r²SCAN gives Co13Nd3B2 [P6/mmm, no. 191] a ρλ along the worst axis of 21.8 ×10⁻¹⁶ Ω m² and a current spin polarisation P of 48 %.
r²SCAN gives Zr3MnCo7Ir [R3m] a Mn-projected spin moment magnitude from a calculation with spin-orbit coupling of 3.97 μB, an Ir-projected spin moment magnitude from a calculation with spin-orbit coupling of 0.40 μB and a total spin mag. moment incl. SO coupling of 12.78 μB per formula unit.
r²SCAN+U predicts that Fe3Cr2TiP6O24 [P1, no. 1] has a B/G of 2.96, a longitudinal sound velocity v_L of 7.67 km/s, a transverse speed of sound of 3.70 km/s, a mean acoustic wave velocity of 4.16 km/s, a T_D of 541 K and a κ_ph,min of 1.6 W/(m K).
r²SCAN+U predicts that ScCoAgF6 [P-31c, no. 163] has a total magnetic moment per atom of 0.33 μ_B/atom.
r²SCAN gives Ti5Si [R32, no. 155] a ΔH_f of -0.30 eV atom⁻¹.
r²SCAN predicts that Sn3Ni12As [P4/mmm, no. 123] has an imaginary part of the dielectric constant due to interband transitions at 3 eV of 8.9 and an imaginary part of the dielectric constant due to interband transitions at 5 eV of 8.8.
r²SCAN gives Zn2Sr5Ba4 [P2/m, no. 10] a Drude plasma frequency of 1.26 eV, a Fermi-surface rms average of v_F of 2.24 ×10⁵ m/s, a figure of merit ρ_0λ of 75.3 ×10⁻¹⁶ Ω m², a lowest Drude plasma frequency of 0.81 eV, a Drude plasma energy (maximum over directions) of 1.55 eV and a product of resistivity and electron mean free path along the most favourable axis of 52.8 ×10⁻¹⁶ Ω m².
r²SCAN predicts that Au4Ag5Cu2 [P2/m, no. 10] has a N(E_F) of 0.26 per eV per atom.
r²SCAN + spin-orbit coupling gives C13H21BrN2O [P-1, no. 2] a SOC-corrected r2SCAN band gap of 3.71 eV.
r²SCAN+rVV10 gives rhenium ditelluride [P-1, no. 2] a mean atoms-in-molecules (AIM) basin volume for Re of 16.7 Å3 and a mean atoms-in-molecules (AIM) basin volume for Te of 30.6 Å3.
r²SCAN gives Ti2TaNb [P4/mmm] a Ti-3d N(E_F) per eV per Ti atom of 0.94, a Ta-5d N(E_F) per eV per Ta atom of 1.04 and a Nb-4d N(E_F) per eV per Nb atom of 1.12.
r²SCAN gives Al4Zn4Ba3 [I-43m, no. 217] a volume-normalised absorption cross-section of a small spherical particle in water over 400–700 nm of 16 μm²/μm³ and a volume-normalised absorption cross-section of a small spherical particle in water over 700–1350 nm of 6.0 μm²/μm³.
r²SCAN gives hafnium diphosphide [I4/mcm, no. 140] an unscreened Drude plasma frequency ħω_p of 3.32 eV, a smallest principal Drude plasma energy ħω_p of 3.02 eV, a lowest plasmon frequency of 0.79 eV, an interband transition threshold of 0.81 eV, a transparency bandwidth above the plasmon resonance of 0.02 eV and a solar absorptance α_s (opaque) of 59 %.
r²SCAN gives Ga3Pt4Sr2P [P-4m2, no. 115] a DOS at E_F with SOC of 0.42 per eV per atom.
HSE06 gives monoclinic tricobalt tetraselenide a calculated minimum direct band gap of 0.40 eV.
r²SCAN gives hafnium tin carbide [R-3m, no. 166] a R(450 nm) of 47 %, a R(550 nm) of 46 %, a R(633 nm) of 47 % and a R(650 nm) of 48 %.